DFT results

With r2SCAN meta-GGA, we obtain for a two-Si-backed N dangling-bond trap near the Si3N4-on-Si(001) interface (0.0 Å into the Si from interface 2, total charge 0, reaction: N• + H2 → N-H + H) (remark: one path at one site in one model; the released atom ends up bonded, not free; the reactants have a lower arrangement; only H's modes are counted, with one too many at the saddle; not checked against measurements) a zero-point correction to the forward barrier (with hydrogen) of -0.043 eV, a zero-point correction to the forward barrier (with deuterium) of -0.030 eV, a zero-point correction to the reverse barrier (with hydrogen) of -0.091 eV, a zero-point correction to the reverse barrier (with deuterium) of -0.065 eV, a zero-point correction to the reaction energy (with hydrogen) of 0.048 eV and a zero-point correction to the reaction energy (with deuterium) of 0.034 eV.
With r2SCAN meta-GGA, we obtain for silicon dangling bond backed by one germanium, one oxygen and one silicon atom near the interface of HfO2/SiO2 on Si0.75Ge0.25(001) strained to the silicon lattice (0.6 Å into the Si0.75Ge0.25 from interface 1, the upper (001) face of Si0.75Ge0.25 against SiO2, total charge 0, reaction: Si-H + H2O → Si-OH + H2) (remark: one path at one site in one model; the products have a lower arrangement; only H's modes are counted, with one too many at the saddle; not checked against measurements) a zero-point correction to the forward barrier (with hydrogen) of -0.007 eV, a zero-point correction to the forward barrier (with deuterium) of -0.005 eV, a zero-point correction to the reverse barrier (with hydrogen) of 0.115 eV, a zero-point correction to the reverse barrier (with deuterium) of 0.081 eV, a zero-point correction to the reaction energy (with hydrogen) of -0.122 eV and a zero-point correction to the reaction energy (with deuterium) of -0.086 eV.
Calculations on silicon dangling bond with two Si neighbors and one O neighbor, near the interface between Si(001) and HfO2 (0.6 Å into the Si from interface 2, the lower (001) face of Si against HfO2, total charge 0, reaction: Si• + H2 → Si-H + H) with r2SCAN meta-GGA (remark: one path at one site in one model; the released atom ends up bonded, not free; only H's modes are counted; the same calculation in HSE06 missed its lab check) yield a zero-point correction to the forward barrier (with hydrogen) of -0.174 eV, a zero-point correction to the forward barrier (with deuterium) of -0.123 eV, a zero-point correction to the reverse barrier (with hydrogen) of -0.140 eV, a zero-point correction to the reverse barrier (with deuterium) of -0.099 eV, a zero-point correction to the reaction energy (with hydrogen) of -0.034 eV and a zero-point correction to the reaction energy (with deuterium) of -0.024 eV.
Calculations on an As dangling bond (backed by one Al, one Ga and one In) near the interface of Al2O3 on As-terminated In0.5Ga0.5As(001) (1.1 Å into the In0.5Ga0.5As from interface 1, the upper As-terminated (001) face of In0.5Ga0.5As against Al2O3, total charge +1, reaction: As-H + H on an anion → bare As + H2) with r2SCAN meta-GGA (remark: one path at one site in one model; the bonds that change differ from those named; only H's modes are counted; not checked against measurements) yield a zero-point correction to the forward barrier (with hydrogen) of -0.118 eV, a zero-point correction to the forward barrier (with deuterium) of -0.084 eV, a zero-point correction to the reverse barrier (with hydrogen) of -0.048 eV, a zero-point correction to the reverse barrier (with deuterium) of -0.034 eV, a zero-point correction to the reaction energy (with hydrogen) of -0.070 eV and a zero-point correction to the reaction energy (with deuterium) of -0.050 eV.
With r2SCAN meta-GGA, we obtain for a-HfO2/a-SiO2 interface with a nearby oxygen vacancy (2.0 Å into the amorphous HfO2 from interface 1, total charge 0, reaction: among the atoms of the O vacancy + H2, a step that breaks Hf-H, Hf-O, Hf-H, Hf-O, Hf-O and Hf-H and forms Hf-O, Hf-H, Hf-O, Hf-O, Hf-O, Hf-O, Hf-H, Hf-H and O-Si) (remark: one path at one site in one model; a more direct path may be much lower; may include a change elsewhere in the stack; the start was held apart, and is no minimum; a doubtful saddle; no saddle lies above both ends; the start differs between HSE06 and r2SCAN; only H's modes are counted; not checked against measurements) a zero-point correction to the forward barrier (with hydrogen) of 0.000 eV, a zero-point correction to the forward barrier (with deuterium) of 0.000 eV, a zero-point correction to the reverse barrier (with hydrogen) of -0.079 eV, a zero-point correction to the reverse barrier (with deuterium) of -0.056 eV, a zero-point correction to the reaction energy (with hydrogen) of 0.079 eV and a zero-point correction to the reaction energy (with deuterium) of 0.056 eV.
With r2SCAN meta-GGA, we obtain for an O vacancy near the interface of amorphous HfO2 on amorphous In3GaZn2O8 (0.5 Å into the amorphous In3GaZn2O8 from interface 2, total charge 0, reaction: the O vacancy + H2 → 2 H on its cations) (remark: one path at one site in one model; may include a change elsewhere in the stack; a lower spin state wasn't relaxed; only H's modes are counted, with one too many at the saddle; not checked against measurements) a zero-point correction to the forward barrier (with hydrogen) of -0.094 eV, a zero-point correction to the forward barrier (with deuterium) of -0.067 eV, a zero-point correction to the reverse barrier (with hydrogen) of -0.056 eV, a zero-point correction to the reverse barrier (with deuterium) of -0.040 eV, a zero-point correction to the reaction energy (with hydrogen) of -0.038 eV and a zero-point correction to the reaction energy (with deuterium) of -0.027 eV.
Calculations on ordinary oxygen site in the vicinity of the interface of amorphous SiO2 on amorphous InGaZnO4 (2.2 Å into the amorphous InGaZnO4 from interface 1, total charge +1, reaction: O-H → H on another O, sought towards the channel's middle) with r2SCAN meta-GGA (remark: one path at one site in one model; the products have a lower arrangement; only H's modes are counted; not checked against measurements) yield a zero-point correction to the forward barrier (with hydrogen) of -0.147 eV, a zero-point correction to the forward barrier (with deuterium) of -0.104 eV, a zero-point correction to the reverse barrier (with hydrogen) of -0.146 eV, a zero-point correction to the reverse barrier (with deuterium) of -0.103 eV, a zero-point correction to the reaction energy (with hydrogen) of -0.001 eV and a zero-point correction to the reaction energy (with deuterium) of 0.000 eV.
Calculations on DB_N (back bonds to two Si) near the Si(001)/SiO2 interface (nitrided SiO2) (1.9 Å into the amorphous SiO2 from interface 2, total charge 0, reaction: N-H → bare N + H in a nearby bond) with r2SCAN meta-GGA (remark: one path at one site in one model; only H's modes are counted; not checked against measurements) yield a zero-point correction to the forward barrier (with hydrogen) of -0.185 eV, a zero-point correction to the forward barrier (with deuterium) of -0.131 eV, a zero-point correction to the reverse barrier (with hydrogen) of -0.099 eV, a zero-point correction to the reverse barrier (with deuterium) of -0.070 eV, a zero-point correction to the reaction energy (with hydrogen) of -0.086 eV and a zero-point correction to the reaction energy (with deuterium) of -0.061 eV.
With r2SCAN meta-GGA, we obtain for a-ZrO2/a-SiO2 interface with a nearby oxygen vacancy (0.3 Å into the amorphous ZrO2 from interface 1, total charge +2, reaction: H in the O vacancy + H on a nearby anion → the vacancy + H2) (remark: one path at one site in one model; the reactants have a lower arrangement; only H's modes are counted; not checked against measurements) a zero-point correction to the forward barrier (with hydrogen) of -0.148 eV, a zero-point correction to the forward barrier (with deuterium) of -0.104 eV, a zero-point correction to the reverse barrier (with hydrogen) of -0.004 eV, a zero-point correction to the reverse barrier (with deuterium) of -0.003 eV, a zero-point correction to the reaction energy (with hydrogen) of -0.144 eV and a zero-point correction to the reaction energy (with deuterium) of -0.102 eV.
With r2SCAN meta-GGA, we obtain for an O vacancy near an interface of the HfO2/SiO2/Si(001) stack (1.1 Å into the amorphous HfO2 from interface 2, the first interface of SiO2 with HfO2, total charge 0, reaction: the O vacancy + H2 → 2 H on its cations) (remark: one path at one site in one model; the start was held apart, and is no minimum; the H2 is bound to the site; a doubtful saddle; no saddle lies above both ends; only H's modes are counted; not checked against measurements) a zero-point correction to the forward barrier (with hydrogen) of 0.000 eV, a zero-point correction to the forward barrier (with deuterium) of 0.000 eV, a zero-point correction to the reverse barrier (with hydrogen) of -0.012 eV, a zero-point correction to the reverse barrier (with deuterium) of -0.009 eV, a zero-point correction to the reaction energy (with hydrogen) of 0.012 eV and a zero-point correction to the reaction energy (with deuterium) of 0.009 eV.
Calculations on a-Al2O3/a-SiO2 interface with a nearby oxygen vacancy (6.1 Å into the amorphous SiO2 from interface 1, total charge 0, reaction: among the atoms of Si-Si + H2, a step that breaks H-H and forms Si-H and Si-H) with r2SCAN meta-GGA (remark: one path at one site in one model; a more direct path may be much lower; may include a change elsewhere in the stack; only H's modes are counted; not checked against measurements) yield a zero-point correction to the forward barrier (with hydrogen) of 0.038 eV, a zero-point correction to the forward barrier (with deuterium) of 0.027 eV, a zero-point correction to the reverse barrier (with hydrogen) of -0.112 eV, a zero-point correction to the reverse barrier (with deuterium) of -0.079 eV, a zero-point correction to the reaction energy (with hydrogen) of 0.150 eV and a zero-point correction to the reaction energy (with deuterium) of 0.106 eV.
Calculations on a Si DB backed by three C atoms near the 4H-SiC(11-20)/SiO2 interface (0.8 Å into the 4H-SiC from interface 2, total charge 0, reaction: Si• + H2 → Si-H + H) with r2SCAN meta-GGA (remark: one path at one site in one model; the H2 is bound to the site; only H's modes are counted; the same calculation in HSE06 missed its lab check) yield a zero-point correction to the forward barrier (with hydrogen) of -0.110 eV, a zero-point correction to the forward barrier (with deuterium) of -0.078 eV, a zero-point correction to the reverse barrier (with hydrogen) of -0.048 eV, a zero-point correction to the reverse barrier (with deuterium) of -0.034 eV, a zero-point correction to the reaction energy (with hydrogen) of -0.062 eV and a zero-point correction to the reaction energy (with deuterium) of -0.044 eV.
With r2SCAN meta-GGA, we obtain for a Si DB backed by three N atoms near the interface of Si3N4 with the polar faces of Al0.25Ga0.75N (1.0 Å into the amorphous Si3N4 from interface 2, the N face, (000-1), of Al0.25Ga0.75N against Si3N4, total charge 0, reaction: Si-H → bare Si + H on a nearby anion) (remark: one path at one site in one model; a route with other bond changes is lower; only H's modes are counted; not checked against measurements) a zero-point correction to the forward barrier (with hydrogen) of -0.076 eV, a zero-point correction to the forward barrier (with deuterium) of -0.054 eV, a zero-point correction to the reverse barrier (with hydrogen) of -0.147 eV, a zero-point correction to the reverse barrier (with deuterium) of -0.104 eV, a zero-point correction to the reaction energy (with hydrogen) of 0.072 eV and a zero-point correction to the reaction energy (with deuterium) of 0.051 eV.
Calculations on a regular O atom near the interface of an amorphous Al2O3 film on a bixbyite In2O3(001) surface (0.0 Å into the amorphous Al2O3 from interface 2, total charge +1, reaction: O-H → H on another O, sought towards the channel's middle) with r2SCAN meta-GGA (remark: one path at one site in one model; the products have a lower arrangement; only H's modes are counted; not checked against measurements) yield a zero-point correction to the forward barrier (with hydrogen) of -0.137 eV, a zero-point correction to the forward barrier (with deuterium) of -0.097 eV, a zero-point correction to the reverse barrier (with hydrogen) of -0.137 eV, a zero-point correction to the reverse barrier (with deuterium) of -0.097 eV, a zero-point correction to the reaction energy (with hydrogen) of 0.000 eV and a zero-point correction to the reaction energy (with deuterium) of 0.000 eV.
Calculations on a dangling bond of Ge3≡Ge• type near the Ge(001)/GeO2 interface (1.5 Å into the Ge from interface 2, total charge 0, reaction: Ge• + H2 → Ge-H + H) with r2SCAN meta-GGA (remark: one path at one site in one model; the released atom ends up bonded, not free; the reactants have a lower arrangement; only H's modes are counted; not checked against measurements) yield a zero-point correction to the forward barrier (with hydrogen) of -0.113 eV, a zero-point correction to the forward barrier (with deuterium) of -0.080 eV, a zero-point correction to the reverse barrier (with hydrogen) of -0.106 eV, a zero-point correction to the reverse barrier (with deuterium) of -0.075 eV, a zero-point correction to the reaction energy (with hydrogen) of -0.006 eV and a zero-point correction to the reaction energy (with deuterium) of -0.005 eV.
With r2SCAN meta-GGA, we obtain for a Si dangling bond (backed by two Si and one Ge, a centre of the Pb family) near the interface of Si0.75Ge0.25(001)/SiO2 interface with Si0.75Ge0.25 pseudomorphically strained to Si (0.9 Å into the Si0.75Ge0.25 from interface 1, total charge 0, reaction: Si• + NH3 → Si-NH2 + H) (remark: one path at one site in one model; the bonds that change differ from those named; the released atom ends up bonded, not free; may include a change elsewhere in the stack; the products have a lower arrangement; only H's modes are counted; not checked against measurements) a zero-point correction to the forward barrier (with hydrogen) of -0.214 eV, a zero-point correction to the forward barrier (with deuterium) of -0.151 eV, a zero-point correction to the reverse barrier (with hydrogen) of -0.084 eV, a zero-point correction to the reverse barrier (with deuterium) of -0.060 eV, a zero-point correction to the reaction energy (with hydrogen) of -0.130 eV and a zero-point correction to the reaction energy (with deuterium) of -0.092 eV.